{"compound": "non-crystalline InGaZnO4", "system": "Zn atom (neighbours O at 1.88, 1.89 and 1.94 Å; nearest metal Zn at 2.84 Å; 2.19 Å from the defect) at an O vacancy (charge +2; the missing O was bonded to 2 In and 2 Zn; nearest metals Zn at 2.2 Å, In at 2.4 Å, In at 2.4 Å, Ga at 3.0 Å and Zn at 3.5 Å)", "method": "LAK on r²SCAN geometries", "remark": "such values missed their lab check; a learned potential made the glass; includes a lasting rearrangement of the glass", "⁶⁷Zn quadrupole coupling C_Q (eQV_zz/h) [MHz]": 51.8, "quadrupolar asymmetry parameter ηQ": 0.06}